{"compound": "gas-phase reaction TaCl5(NH3) → TaCl5 + NH3", "method": "PBE0-D3(BJ)", "remark": "not checked against measurements", "bond-breaking enthalpy at 298 K [kJ/mol]": 114.1, "entropy change of the reaction at 298 K and 1 bar [J/(mol K)]": 150}
{"compound": "hydroxylated (0001) surface of α-quartz SiO2 with 9.7 geminal Si-OH groups per nm²", "system": "etch step (*O)SiF3 + HCl(g) + H2O(g) → *OH + H2O(g) + SiClF3(g) (HCl breaking the last Si-O back bond, with H2O as the proton's relay; once the site has reacted with 1 HF), cell area 1.44 nm²", "method": "RPBE//r²SCAN+rVV10", "remark": "not checked against measurements", "overall reaction energy (isolated reactants to isolated products) [eV]": -0.19, "overall reaction energy at the best site identified (reactants and products both separated) [eV]": -0.60, "reaction energy before product desorption (relative to isolated reactants) [eV]": -0.43}